DFT results

optB86b-vdW on r2SCAN geometries gives Cu diffusion via vacancies in TiB2 (titanium diboride) (P6/mmm) (on Ti's site, paired with a vacancy of Ti) (remark: not checked against measurements; an upper bound; activation energies built on it missed their lab check) an activation energy for migration within the (001) plane of 4.70 eV, an upper bound on the migration barrier for three-dimensional diffusion of 8.56 eV and a highest saddle-point energy for solute jumps, relative to the most stable solute–vacancy pair of 0.65 eV.
r2SCAN+rVV10 predicts that Pca2₁ ZrO2 with 6.25% Ge on the cation sites (clamped to the polar phase's (001) plane at +1% biaxial strain, in its own lowest orientation, one quasi-random Zr30Ge2O64 cell) has a Ge effective coordination number of 5.5, an average bond distance of Ge to its bonded neighbors of 1.916 Å, a Zr effective coordination number of 6.4, an average bond distance of Zr to its bonded neighbors of 2.136 Å, an O effective coordination number of 3.2 and an average bond distance of O to its bonded neighbors of 2.116 Å.
r²SCAN predicts that wz-GaN with Sc on 41.7% of all cation sites, ordered into alternate cation layers along c (stress-free, Ga28Sc20N48 cell) has an a-axis length of 3.332 Å and a c-axis lattice parameter of 5.252 Å.
r2SCAN on r2SCAN+rVV10 geometries gives a slab model of the antipolar orthorhombic Pbca ZrO2 (011) surface (free-standing, 12 cation layers) (indexed on a 10.1 × 5.3 × 5.1 Å cell, bare) (remark: not checked against measurements) an E_surf (mean of both faces) of 1.71 J m-2, a ΔE vs. bulk monoclinic (P21/c) of 367.2 meV per cation, a relative energy of the parent bulk polymorph, referenced to bulk monoclinic P21/c of 39.8 meV per cation and an absolute difference in E_vac between the top and bottom surfaces of 0.01 eV.
r²SCAN gives an added lanthanum atom in amorphous SiO2 with OH/Si = 1/6 (charge +3, mean over cells' lowest sites) (remark: the glass is a bond-switching model) a Bader charge of La of 2.36 e and a total spin magnetic moment of 0 μ_B.
transition-state theory on r2SCAN+rVV10 gives the reaction Si-H* + SiMe3(NMe2) → Si-SiMe3* + HNMe2 (SiMe3(NMe2) = (dimethylamino)trimethylsilane) on Si(110), with one H on each top Si atom (1.25 nm² cell, gas at 10 Pa) (remark: this method missed its lab check on sticking probabilities; a higher saddle may lie on the way; the saddle covers only part of the step) a log10(net TOF / s⁻¹) at 150 °C, without competing reactions of -19.8, a log10(net TOF / s⁻¹) at 250 °C, without competing reactions of -16.5, a log10(net TOF / s⁻¹) at 350 °C, without competing reactions of -14.3 and a log10(net TOF / s⁻¹) at 450 °C, without competing reactions of -12.7.
HSE predicts that an As dangling bond (back-bonded to two Ga and one In) with added F near the Al2O3/In0.5Ga0.5As(110) interface (0.6 Å into the In0.5Ga0.5As from interface 1, the upper (110) face of In0.5Ga0.5As against Al2O3) (remark: one site in one model; a lower structure may be missing; the passivant doesn't stay bonded at the defect; the defect moves or rebonds away from this site; this method missed its lab check) has an Et − Ev (0/-2), In0.5Ga0.5As of 0.05 eV.
rev-vdW-DF2 gives N(CH3)3 loss from surface-bound Al(N(CH3)3), with both fragments remaining adsorbed, on Al/Ni-terminated NiAl(110) (remark: this method puts whole depositions too far uphill) an energy change of the surface reaction, each species adsorbed on its own of 0.37 eV.